According to r2SCAN+rVV10, tetragonal MgTlSb [No. 129] has a crystallographic density Dx of 6.68 g/cm³, an E_hull (compound itself excluded from the hull) of 16 meV per atom and an E_coh per atom of 2.61 eV per atom.
At the r2SCAN meta-GGA level, monoclinic Ta2W2Al11 [No. 12] shows a crystallographic density Dx of 7.43 g/cm³, an E_hull (compound itself excluded from the hull) of 24 meV per atom, an E_coh per atom of 5.02 eV per atom and a density of states at the Fermi energy of 0.38 per eV per atom.
At the r2SCAN meta-GGA level, tetragonal RbLiTe [No. 129] shows a crystallographic density Dx of 3.74 g/cm³, an E_hull (compound itself excluded from the hull) of -54 meV per atom and an E_coh per atom of 2.79 eV per atom.
According to r2SCAN meta-GGA, trigonal CaGa2Ge2 [No. 164] has a crystallographic density Dx of 4.98 g/cm³, an E_hull (compound itself excluded from the hull) of 35 meV per atom, an E_coh per atom of 3.48 eV per atom and a density of states at the Fermi energy of 0.14 per eV per atom.
According to DFT (PBEsol), double perovskite NaLa2TaO6 has a crystallographic density Dx of 7.00 g/cm³.
At the r2SCAN+rVV10 level, monoclinic Ca3HgO4 [No. 12] shows a crystallographic density Dx of 5.45 g/cm³, an E_hull (compound itself excluded from the hull) of 6 meV per atom and an E_coh per atom of 4.96 eV per atom.
According to r2SCAN+rVV10, orthorhombic SbAsO3 [No. 62] (no spin) has a crystallographic density Dx of 4.62 g/cm³ and an E_coh per atom of 4.17 eV per atom.
According to r2SCAN meta-GGA, NbReIrGa [F-43m] has a crystallographic density Dx of 14.82 g/cm³, an E_coh per atom of 6.34 eV per atom and a density of states at the Fermi energy of 0.067 per eV per atom.